With DFT (r2SCAN), we obtain for MgRhSb [#62] a mean Bader basin volume (Mg) of 6.6 Å³, a mean Bader basin volume (Rh) of 23.1 Å³ and a mean Bader basin volume (Sb) of 28.5 Å³.

Calculations on Pd15Cu4In [#123] with DFT (r2SCAN) yield a states at the Fermi level per eV per atom of its element (Pd 4d) of 1.15, a states at the Fermi level per eV per atom of its element (Cu 3d) of 0.15, a states at the Fermi level per eV per atom of its element (In 5s) of 0.14 and a states at the Fermi level per eV per atom of its element (In 5p) of 0.19.

Calculations on VFeNiIr [#47] with DFT (r2SCAN) yield a volume of 12.4 Å³ per atom.

Calculations on EuPSe3 [P21/c] with r²SCAN+rVV10 yield a gap slope with pressure of -23.8 meV/GPa, a calculated gap slope with log volume of 0.84 eV, a calculated least direct gap slope with log volume of 0.77 eV, a log moment slope with log volume of 0.01 and a hydrostatic bulk modulus of 35.5 GPa.

With DFT (r2SCAN), we obtain for SrMgPd [#189] an interband ε2 (0.5 eV) of 41, an interband ε2 (0.75 eV) of 60, an interband ε2 (1 eV) of 41, an interband ε2 (1.25 eV) of 37, an interband ε2 (1.5 eV) of 18 and an interband ε2 (2 eV) of 6.9.

Calculations on Na4NiPd3O8 [#12] with r²SCAN+U yield an energy above hull of 51 meV/atom and a density of 5.53 g/cm³.

With r²SCAN+U, we obtain for SrMnO2Br [Cmcm] a field gradient Vzz (Sr) of 2.95 ×10²¹ V/m², a field gradient's asymmetry (Sr) of 0.43, a quadrupole coupling size (Sr) of 21.7 MHz, a highest NQR line (Sr) of 3.57 MHz, a field gradient Vzz (Mn) of 10.7 ×10²¹ V/m² and a field gradient's asymmetry (Mn) of 0.13.

With DFT (r2SCAN), we obtain for Sr7CaIr2O12 [R32] a net magnetic moment of 0.09 μB per atom.

Calculations on YNiGe [#62] with DFT (r2SCAN) yield a states at the Fermi level of 0.54 per eV per atom.

Calculations on KGaTe3 [P1] with r²SCAN+rVV10 yield a mean Bader basin volume (K) of 25.0 Å³, a mean Bader basin volume (Ga) of 17.2 Å³ and a mean Bader basin volume (Te) of 47.6 Å³.

Calculations on ordered BaAg2Sn0.5Ge1.5 [#115] with DFT (r2SCAN) yield a formation energy of -0.31 eV per atom.

Calculations on Ba3YZn4 [P4/mmm] with DFT (r2SCAN) yield an electrons per atom (filled shells, Ba 5p) of 6.0, a band centre from the Fermi level (filled shells, Ba 5p) of -14.08 eV, an electrons per atom (filled shells, Y 4d) of 2.7, a band centre from the Fermi level (filled shells, Y 4d) of -1.51 eV, an electrons per atom (filled shells, Zn 3d) of 10 and a band centre from the Fermi level (filled shells, Zn 3d) of -7.21 eV.

With r²SCAN+rVV10, we obtain for C12H24B2F8GdNa5O21 [#155] an electrons per atom (filled shells, Gd 5d) of 1.2, a band centre from the valence band top (filled shells, Gd 5d) of -3.59 eV, an electrons per atom (filled shells, Gd 4f) of 7.1, a band centre from the valence band top (filled shells, Gd 4f) of -1.91 eV, an electrons per atom (filled shells, H 1s) of 0.5 and a band centre from the valence band top (filled shells, H 1s) of -5.61 eV.

With r²SCAN+U, we obtain for NaFe3O5 [#58] a mean Bader basin volume (Na) of 7.9 Å³, a mean Bader basin volume (Fe) of 8.1 Å³ and a mean Bader basin volume (O) of 13.0 Å³.

Calculations on Sr7H12At2 [#174] with DFT (r2SCAN) yield a mean electron effective mass of 2.20 electron masses.

With DFT (r2SCAN), we obtain for LaBeTiN3 [#11] an energy above hull of 34 meV/atom, a cohesive energy of 5.98 eV/atom and a density of 5.61 g/cm³.